surface reaction NBN_ads → BN_ads + N_ads on single-crystal Ru(0001) by r2SCAN+rVV10//rev-vdW-DF2 (remark: not checked against measurements) → energy of reaction with all species adsorbed separately -0.48 eV
Si0.5Ge0.5(100) with coadsorbed OH (on every dimer Si) and H (on every dimer Ge) in an alternating-side pattern along the row, etch step (*Ge)(*GeH)(*Si)Si(OH) + HBr(g) → (*Ge)(*GeH)SiBr(OH) + *SiH (HBr breaking the Si-Si back bond), target Si bound before the step to O at 1.66 Å, another Si at 2.36 Å and two Ge neighbours at 2.40 and 2.47 Å, 2.36 Å bond severed, in-plane cell area 1.22 nm² by RPBE//r2SCAN+rVV10 (remark: not checked against measurements; one random arrangement of the alloy; other bonds change too) → relative energy of the product (separated reactants = 0) -0.11 eV
SiCl transfer from adsorbed cyclo[CH(SiCl)CHCHCHCH] to the Si-terminated PtSi(011) surface (indexed with b < a < c) to leave adsorbed Cp by rev-vdW-DF2 (remark: not checked against measurements) → energy of reaction with all species adsorbed separately 0.37 eV
amorphous Si3N4 with 4.3 F and 4.3 NH per nm², etch step (*N)SiF3 + HF(g) → *NH + SiF4(g) (HF breaking the last Si-N back bond; once the site has reacted with 2 HF), at the Si that starts bonded to F at 1.57, F at 1.58, F at 1.58 and N at 1.67 Å, whose 1.67 Å bond breaks, 1.16 nm² cell by rev-vdW-DF2//r2SCAN+rVV10 (remark: not checked against measurements; its edge-sharing tetrahedra may be unusually reactive; one patch of a glass that a learned potential made; one site of one small amorphous model; the surface is metastable, as it has a lower form) → reaction energy from separated reactants to separated products -0.45 eV, reaction energy ΔE_r (free reactants to adsorbed products, desorption excluded) -0.71 eV, E_des of the gaseous product 0.26 eV
the reaction CHCC* → CH* + C2* on Al/Ni-terminated NiAl(110) by optB88-vdW//rev-vdW-DF2 (remark: not checked against measurements) → energy of reaction with all species adsorbed separately 0.02 eV
amorphous HfO2 with 6.7×10¹⁴ OH/cm², reaction [CHO2]* + HfCp(NMe2)3 → NMe2* + [CHO2]Hf(C5H5)(NMe2)2* (HfCp(NMe2)3 = (cyclopentadienyl)tris(dimethylamido)hafnium) at a full inhibitor layer of HCOOH (bound by HCOOH + OH* → CHO2* + H2O; 6.7 per nm²), less one molecule per cell,, simulation cell cross-section 1.19 nm² by HSE06-D3(BJ)//r2SCAN+rVV10 (remark: not checked against measurements; one patch of a glass that a learned potential made) → reaction energy with the products still adsorbed, referenced to the separated reactants -1.29 eV
splitting of adsorbed Ta(NH3)F5 into adsorbed Ta(NH3)F4 and one fluorine adatom on the nitrogen-terminated (10-11) plane of epsilon-phase TaN by rev-vdW-DF2 (remark: this method puts whole depositions too far uphill) → energy of reaction with all species adsorbed separately -0.97 eV
reaction Ru(dmbd)* → Ru(CH3C(CH)C(CH2)CH3)* + H* on Ru/Si-terminated CsCl-type RuSi(110), dmbd: 2,3-dimethylbutadiene by rev-vdW-DF2 (remark: this method puts whole depositions too far uphill) → energy of reaction with all species adsorbed separately 0.60 eV
H loss from adsorbed Mo(NH3) to give Mo(NH2)* and H* on β-Mo2N(001) with Mo/N termination by RPBE//rev-vdW-DF2 (remark: this method puts whole depositions too far uphill) → energy of reaction with all species adsorbed separately -0.24 eV
surface reaction (CH3)3CNH2_ads → CH3C(CH2)(CH3)NH2_ads + H_ads on single-crystal Mo(110) by optB88-vdW//rev-vdW-DF2 (remark: not checked against measurements) → energy of reaction with all species adsorbed separately -0.47 eV
a-InGaZnO4 surface, OH coverage 6.9 nm⁻², reaction O-H* + O-Zr(C5H5)(NMe2)2* → (O)2Zr(C5H5)(NMe2)* + HNMe2 (later ligand exchange; following O-H* + ZrCp(NMe2)3 → O-Zr(C5H5)(NMe2)2* + HNMe2; the grafted Zr is bonded to two O of the surface), periodic surface cell, 1.16 nm² by HSE06-D3(BJ)//r2SCAN+rVV10 (remark: not checked against measurements; one patch of a glass that a learned potential made) → energy of reaction to the separated products, best of the sites examined 0.90 eV
reaction Ir(hfac)(CO)2* + O* → Ir(CO)2* + CF3C(O)2CHC(CF3)O* on Ir(111), hfac: hexafluoroacetylacetonate by rev-vdW-DF2 (remark: this method puts whole depositions too far uphill) → energy of reaction with all species adsorbed separately 0.33 eV
*Ta(C2H5)F4 → *TaF4 + *C2H5 on the Al-terminated (110) facet of Al3Ta by RPBE//rev-vdW-DF2 (remark: this method puts whole depositions too far uphill) → energy of reaction with all species adsorbed separately -0.35 eV
reaction cyclo[CH(SiI)CHCHCHCH]* → cyclo[CH(Si)CHCHCHCH]* + I* on Si-terminated NbSi2(10-12) by optB88-vdW//rev-vdW-DF2 (remark: not checked against measurements) → energy of reaction with all species adsorbed separately -0.74 eV
clean TiN(100), reaction [C4H12NSi]* + Mo(NMe2)4 → NMe2* + [C4H12NSi]Mo(NMe2)3* (Mo(NMe2)4 = tetrakis(dimethylamido)molybdenum) at a full inhibitor layer of bis(dimethylamino)dimethylsilane (bound by SiMe2(NMe2)2 → SiC4H12N* + C2H6N*; 1.1 per nm²), simulation cell cross-section 1.78 nm² by optB88-vdW//r2SCAN+rVV10 (remark: not checked against measurements; its electronic state is in doubt) → reaction energy with the products still adsorbed, referenced to the separated reactants 0.79 eV
CH3CH(CH2)CH3 detachment step on Al–Co-terminated CoAl(110) (Al(CH3CH(CH2)CH3)2(acac)* → Al(CH3CH(CH2)CH3)(acac)* + CH3CH(CH2)CH3*), acac: acetylacetonate by RPBE//rev-vdW-DF2 (remark: this method puts whole depositions too far uphill; the program warned about an electronic state) → energy of reaction with all species adsorbed separately -0.65 eV
*CH2NC → *CH2 + *CN on the Si-terminated (111) facet of NiSi2 by r2SCAN+rVV10//rev-vdW-DF2 (remark: not checked against measurements) → energy of reaction with all species adsorbed separately 0.00 eV
splitting of chemisorbed Ru(C2H5)Cl3 into adsorbed Ru(C2H4)Cl3 and a hydrogen adatom on Al-terminated RuAl(100) by rev-vdW-DF2 (remark: this method puts whole depositions too far uphill; the program warned about an electronic state) → energy of reaction with all species adsorbed separately -0.02 eV
bare Cu(111), reaction SiMe3* → SiMe2* + Me* (further dissociation; following SiMe3(NMe2) → SiMe3* + NMe2*; the grafted Si is bonded to three Cu of the surface), 0.88 nm² cell by rev-vdW-DF2//r2SCAN+rVV10 (remark: not checked against measurements) → reaction energy (ΔE_rxn) 0.83 eV
clean Rh(111), reaction Et* + H* → C2H6 (ligand's removal by adsorbed hydrogen; following C2H6 → Et* + H*), periodic surface cell, 0.99 nm² by r2SCAN+rVV10 (remark: not checked against measurements; r2SCAN+rVV10's magnetism here may be an artefact) → energy change of reaction, final state = separated products 0.44 eV, energy of reaction to the adsorbed products (desorption not included) 0.04 eV, energy required to desorb the gaseous product 0.40 eV
a-Si:H supercell of composition H12Si108 (hydrogen atomic fraction 10%), reaction Si-H + H2O → Si-OH + H2 of one molecule with one Si-H bond, at one 1.49 Å bond picked as typical, with the attacked Si bonded to H at 1.49, H at 1.49, Si at 2.34 and Si at 2.36 Å, and the leaving H to 1 Si by r2SCAN on r2SCAN+rVV10 geometries (remark: the same calculation in r2SCAN+rVV10 missed its lab check on reaction energies; a learned potential made the glass; some cells of the glass have a lower form) → overall reaction energy from the separated molecule and glass to the reacted glass and gaseous by-product (negative if exothermic) -0.51 eV
amorphous TiO2 with 4.1×10¹⁴ OH/cm², reaction O-H* + Hf(NMe2)4 → O-Hf(NMe2)3* + HNMe2 (Hf(NMe2)4 = tetrakis(dimethylamido)hafnium) at a full inhibitor layer of butylphosphonic acid (bound by BuPO3H2 + OH* → PC4H10O3* + H2O; 3.4 per nm²), less one molecule per cell,, simulation cell cross-section 1.46 nm² by HSE06-D3(BJ)//r2SCAN+rVV10 (remark: not checked against measurements; one patch of a glass that a learned potential made; the reference layer relaxed to a lower form; the separated products may be too high) → reaction energy from the separated reactants to the separated products 0.92 eV
AlN(0001) with 3/4 ML NH2 and 1/4 ML NH3 on the top-layer Al atoms, reaction NH2* + AcOH → OAc* + NH3 (AcOH = acetic acid), simulation cell cross-section 1.00 nm² by HSE06-D3(BJ)//r2SCAN+rVV10 (remark: not checked against measurements; the polar slab has an unscreened field) → reaction energy with the products still adsorbed, referenced to the separated reactants -0.83 eV, reaction energy from the separated reactants to the separated products -0.56 eV, energy of desorption of the volatile product 0.27 eV
reaction ZrCl* → Zr* + Cl* on Si-terminated ZrSi2(021) (axes c < a < b) by optB88-vdW//rev-vdW-DF2 (remark: this method puts whole depositions too far uphill) → energy of reaction with all species adsorbed separately 0.72 eV
elementary step *Al(acac)Cl → *Al(acac) + *Cl on the Al/Ir termination of IrAl(110), acac: acetylacetonate by RPBE//rev-vdW-DF2 (remark: this method puts whole depositions too far uphill) → energy of reaction with all species adsorbed separately -0.40 eV
amorphous Al2O3 with 7.2 OH per nm², reaction O-H* + MoCl5 → O-MoCl4* + HCl at a full inhibitor layer of pyrrole (bound by pyrrole + OH* → C4H4N* + H2O; 2.7 per nm²), less one molecule per cell,, 1.11 nm² cell by HSE06-D3(BJ)//r2SCAN+rVV10 (remark: not checked against measurements; its electronic state is in doubt; one patch of a glass that a learned potential made; the separated products may be too high; the slab has a lower form) → reaction energy from the separated reactants to the separated products -1.12 eV
amorphous SiO2 with a surface concentration of 1.4 free –OH sites/nm², etch step (*O)3Si(OH) + H2O(g) → (*O)2Si(OH)2 + *OH (H2O breaking the Si-O back bond), initial coordination shell of the reacting Si: 4 O at 1.62, 1.64, 1.64 and 1.66 Å, scissile bond 1.66 Å, supercell area 1.45 nm² by r2SCAN+rVV10 (remark: not checked against measurements; one patch of a glass that a learned potential made; one site of one small amorphous model; other bonds change too; the surface is metastable, as it has a lower form) → relative energy of the product (separated reactants = 0) -2.00 eV
Co(CH2CHCH2)(CO)2* → Co(CH2CHCH2)(CO)* + CO* on Co/Si-terminated CoSi(100) by rev-vdW-DF2 (remark: this method puts whole depositions too far uphill) → energy of reaction with all species adsorbed separately -0.62 eV
reaction Ni(acac)* + O* → Ni(CH3C(O)CHC(CH2)O)* + OH* on Ni(111), acac: acetylacetonate by RPBE//rev-vdW-DF2 (remark: this method puts whole depositions too far uphill) → energy of reaction with all species adsorbed separately 0.78 eV
SiN(CH3)2(ads) + H(ads) → HN(CH3)2(ads) + Si(ads) on Si-terminated Mo5Si3(110) by r2SCAN+rVV10//rev-vdW-DF2 (remark: not checked against measurements) → energy of reaction with all species adsorbed separately 0.88 eV
non-crystalline SiCN hydrogenated to 39 at.% H (cell formula Si36N22C28H54), reaction Si-C + H2S → Si-SH + H-C of one molecule with one Si-C bond, attack on one representative Si center with 1 H, 1 N and 2 C neighbors, breaking its 1.85 Å bond to C with 1 H and 3 Si neighbors at 106°, 110° and 116° to that bond by rev-vdW-DF2 on r2SCAN+rVV10 geometries (remark: the same calculation in r2SCAN+rVV10 missed its lab check on reaction energies; the glass is a bond-switching model) → reaction energy ΔE referenced to the isolated molecule and the bare glass, negative if favorable 1.23 eV
reaction Mo((CH3)3CN)2(N(CH3)2)2* → Mo((CH3)3CN)(N(CH3)2)2* + (CH3)3CN* on Si-terminated hexagonal MoSi2(10-11) by r2SCAN+rVV10//rev-vdW-DF2 (remark: this method puts whole depositions too far uphill) → energy of reaction with all species adsorbed separately -1.60 eV